Task: estimate the PBE result for AgPdAl2 (Fm-3m).
Answer: mass per unit volume 7.233 g/cm^3, ⟨dNN⟩ 2.714 Å, length of lattice vector a 6.269 Å and average nearest-neighbor distance at the 8-coordinate Ag site 2.714 Å